Calculations on tetragonal La2NiPd3Sb4 (space group P-4m2) with r2SCAN yield a reflectivity at 450 nm of 45 %, a reflectivity at 550 nm of 48 %, a reflectivity at 633 nm of 50 % and a reflectivity at 650 nm of 50 %.
Calculations on trigonal KMnNpO6 (space group P312) with r2SCAN yield a V/N of 15.6 Å3/atom.
Calculations on tetragonal CuIrNSr2 (space group P4/mmm) with r2SCAN yield an average partial charge on strontium by Bader partitioning of 1.36 e, an average partial charge on iridium by Bader partitioning of -0.44 e, an average partial charge on copper by Bader partitioning of -0.94 e and an average partial charge on nitrogen by Bader partitioning of -1.34 e.
Calculations on rhombohedral Ba6Mg7 (space group R-3m) with r2SCAN yield a V/N of 39.1 Å3/atom.
Calculations on trigonal MnO6PdPt (space group P-31c) with r2SCAN yield a hull distance of 139 meV per atom, a cohesive energy of 4.24 eV per atom, a ρ of 8.36 g/cm^3 and a DFT+SOC formation energy of -0.910 eV per atom.
Calculations on tetragonal Ag4ScY3 (space group P4/mmm) with r2SCAN yield an optical dielectric constant (real part, 633 nm) of -3.6 and an imaginary permittivity ε″ at 633 nm of 6.4.
With r2SCAN shifted to the HSE06 gap+SOC, we obtain for monoclinic lead hexathiohypodiphosphate (space group P21/c) a refractive index in the long-wavelength limit of 2.73, a high-frequency relative permittivity of 7.47, a refractive index at a wavelength of 589 nm of 3.01, a long-wavelength birefringence of 0.067, a birefringence at 589 nm of 0.069 and an Abbe number (νd) of 6.8.
Calculations on cubic Ca3Co4Si4 (space group I-43m) with r2SCAN yield an average partial charge on calcium by Bader partitioning of 1.35 e, an average partial charge on cobalt by Bader partitioning of -0.69 e and an average partial charge on silicon by Bader partitioning of -0.33 e.